Simulation summary

Calculations on a Ga atom (neighbours O at 1.87, 1.96, 2.00 and 2.21 Å; nearest metal Zn at 2.86 Å; 1.7 Å from the defect) with the most spin in its sphere at an O vacancy (charge +1; the missing O was bonded to 1 Ga and 2 Zn; nearest metals Ga at 1.7 Å, Zn at 1.9 Å, Zn at 2.3 Å, Ga at 3.0 Å and Ga at 3.5 Å) in amorphous GaZnO_x (Ga/Zn = 1/2) with LAK on r2SCAN geometries (remark: a learned potential made the glass; this form is never the stable one in HSE06) yield a net s spin on the atom (in its PAW sphere) of 0.104 electrons, a net p spin on the atom (in its PAW sphere) of 0.078 electrons and a net d spin on the atom (in its PAW sphere) of 0.004 electrons.

With LAK on r2SCAN geometries, we obtain for a Ga atom (neighbours O at 1.82, 1.86, 1.87 and 1.87 Å; nearest metal Ga at 2.85 Å; 4.71 Å from the defect) at an O vacancy (charge +1; the missing O was bonded to 1 In, 1 Ga and 1 Zn; nearest metals Zn at 1.9 Å, In at 2.1 Å, Ga at 2.1 Å, Ga at 3.1 Å and Zn at 3.7 Å) in underdense amorphous InGaZnO₄ of density 4.75 g/cm³ (remark: a learned potential made the glass; this form is never the stable one in HSE06) a net s spin on the atom (in its PAW sphere) of 0.002 electrons, a net p spin on the atom (in its PAW sphere) of 0.004 electrons and a net d spin on the atom (in its PAW sphere) of 0.001 electrons.

With r2SCAN meta-GGA, we obtain for an In atom (neighbours O at 2.04, 2.10, 2.13 and 2.25 Å; nearest metal Ga at 3.07 Å; 2.04 Å from the defect) at an O vacancy (charge +1; the missing O was bonded to 2 In, 1 Ga and 1 Zn; nearest metals In at 2.0 Å, In at 2.0 Å, Ga at 2.2 Å, Zn at 2.5 Å and Zn at 3.6 Å) in a-InGaZnO (In:Ga:Zn = 1:3:2) (remark: a learned potential made the glass; this form is never the stable one in HSE06) a net s spin on the atom (in its PAW sphere) of 0.034 electrons, a net p spin on the atom (in its PAW sphere) of 0.025 electrons and a net d spin on the atom (in its PAW sphere) of 0.005 electrons.

Calculations on an In atom (neighbours O at 2.15, 2.20, 2.20 and 2.30 Å; nearest metal Zn at 2.64 Å; 3.83 Å from the defect) with the most spin in its sphere at an O vacancy (charge +1; the missing O was bonded to 3 In and 1 Zn; nearest metals In at 2.3 Å, In at 2.4 Å, Zn at 2.5 Å, In at 2.8 Å and Ga at 3.0 Å) in a-InGaZnO (In:Ga:Zn = 2:1:3) with HSE06 on r2SCAN geometries (remark: a learned potential made the glass; this form is never the stable one in HSE06) yield a net s spin on the atom (in its PAW sphere) of 0.181 electrons, a net p spin on the atom (in its PAW sphere) of 0.104 electrons and a net d spin on the atom (in its PAW sphere) of 0.004 electrons.

Calculations on a Zn atom (neighbours O at 1.91, 1.93 and 1.93 Å; nearest metal Zn at 2.95 Å; 1.92 Å from the defect) at an O vacancy (charge +1; the missing O was bonded to 4 Zn; nearest metals Zn at 1.7 Å, Zn at 1.9 Å, Zn at 2.1 Å, Zn at 2.5 Å and Zn at 3.4 Å) in amorphous Ga-Zn oxide (Ga:Zn = 1:5) with r2SCAN meta-GGA (remark: a learned potential made the glass; this form is never the stable one in HSE06) yield a net s spin on the atom (in its PAW sphere) of 0.007 electrons, a net p spin on the atom (in its PAW sphere) of 0.017 electrons and a net d spin on the atom (in its PAW sphere) of 0.009 electrons.

Calculations on a Zn atom (neighbours O at 1.92, 1.97 and 1.98 Å; nearest metal Zn at 2.99 Å; 1.75 Å from the defect) at an O vacancy (charge +1; the missing O was bonded to 1 Ga and 2 Zn; nearest metals Zn at 1.8 Å, Ga at 1.8 Å, Ga at 2.8 Å, Zn at 2.9 Å and Zn at 3.4 Å) in amorphous In-Ga-Zn oxide (In:Ga:Zn = 1:3:6) with HSE06 on r2SCAN geometries (remark: a learned potential made the glass; it may ionize in a larger cell; this form is never the stable one in HSE06) yield a net s spin on the atom (in its PAW sphere) of 0.057 electrons, a net p spin on the atom (in its PAW sphere) of 0.046 electrons and a net d spin on the atom (in its PAW sphere) of 0.002 electrons.

Calculations on an O atom (neighbours Ga at 1.88 Å (which has 5 O), Ga at 1.91 Å (4 O), Ga at 1.94 Å (5 O); 2.38 Å from the defect) at interstitial H (charge 0; as unbonded H; nearest metals Ga at 2.6 Å, Ga at 2.9 Å, Ga at 2.9 Å, Ga at 2.9 Å and Ga at 3.0 Å) in amorphous-phase Ga₂O₃ with LAK on r2SCAN geometries (remark: a learned potential made the glass; the structure isn't a minimum in HSE06; this form is never the stable one in HSE06) yield a net s spin on the atom (in its PAW sphere) of 0.003 electrons and a net p spin on the atom (in its PAW sphere) of 0.054 electrons.

Calculations on a Ga atom (neighbours O at 1.81, 1.88, 1.90 and 1.95 Å; nearest metal Ga at 2.75 Å; 2.08 Å from the defect) at an O vacancy (charge +1; the missing O was bonded to 3 Ga; nearest metals Ga at 1.7 Å, Ga at 2.0 Å, Ga at 2.1 Å, Ga at 2.8 Å and Ga at 3.4 Å) in amorphous In-Ga-Zn oxide (In:Ga:Zn = 1:4:1) with r2SCAN meta-GGA (remark: a learned potential made the glass; this form is never the stable one in HSE06) yield a net s spin on the atom (in its PAW sphere) of 0.004 electrons, a net p spin on the atom (in its PAW sphere) of 0.004 electrons and a net d spin on the atom (in its PAW sphere) of 0.005 electrons.

With HSE06 on r2SCAN geometries, we obtain for an In atom (neighbours O at 2.13, 2.20, 2.21, 2.26, 2.26 and 2.33 Å; nearest metal Zn at 3.10 Å; 4.94 Å from the defect) at an O vacancy (charge +1; the missing O was bonded to 3 In and 1 Zn; nearest metals Zn at 2.0 Å, In at 2.1 Å, In at 2.5 Å, In at 3.0 Å and Zn at 3.6 Å) in amorphous In-Ga-Zn oxide (In:Ga:Zn = 4:2:3) (remark: a learned potential made the glass; it may ionize in a larger cell; this form is never the stable one in HSE06) a net s spin on the atom (in its PAW sphere) of 0.007 electrons, a net p spin on the atom (in its PAW sphere) of 0.004 electrons and a net d spin on the atom (in its PAW sphere) of 0.001 electrons.

With LAK on r2SCAN geometries, we obtain for an O atom (neighbours Ga at 1.84 Å (which has 3 O), In at 2.09 Å (5 O), In at 2.27 Å (6 O); 2.98 Å from the defect) at an O vacancy (charge +1; the missing O was bonded to 2 Ga and 1 Zn; nearest metals Ga at 1.8 Å, Ga at 1.9 Å, Zn at 2.1 Å, Ga at 3.2 Å and In at 3.5 Å) in a-InGaZnO (In:Ga:Zn = 10:1:1) (remark: a learned potential made the glass; it may ionize in a larger cell; this form is never the stable one in HSE06) a net s spin on the atom (in its PAW sphere) of 0.005 electrons and a net p spin on the atom (in its PAW sphere) of 0.064 electrons.

With LAK on r2SCAN geometries, we obtain for a Zn atom (neighbours O at 1.97, 1.98, 2.01 and 2.01 Å; nearest metal Zn at 2.87 Å; 5.08 Å from the defect) at an O vacancy (charge +1; the missing O was bonded to 2 Ga and 1 Zn; nearest metals Ga at 1.9 Å, Zn at 2.6 Å, Ga at 2.9 Å, Zn at 3.1 Å and Zn at 3.2 Å) in a-InGaZnO (In:Ga:Zn = 1:1:2) (remark: a learned potential made the glass; this form is never the stable one in HSE06) a net s spin on the atom (in its PAW sphere) of 0.004 electrons, a net p spin on the atom (in its PAW sphere) of 0.003 electrons and a net d spin on the atom (in its PAW sphere) of 0.002 electrons.

With r2SCAN meta-GGA, we obtain for a Zn atom (neighbours O at 1.95, 2.01, 2.03 and 2.15 Å; nearest metal Zn at 2.79 Å; 3.93 Å from the defect) at interstitial H (charge 0; as H on metal; nearest metals Zn at 1.7 Å, Zn at 1.7 Å, Zn at 2.4 Å, Zn at 2.7 Å and Zn at 2.8 Å) in amorphous InZnO_x (In/Zn = 1/5) (remark: a learned potential made the glass; this form is never the stable one in HSE06) a net s spin on the atom (in its PAW sphere) of -0.002 electrons, a net p spin on the atom (in its PAW sphere) of 0.001 electrons and a net d spin on the atom (in its PAW sphere) of 0.007 electrons.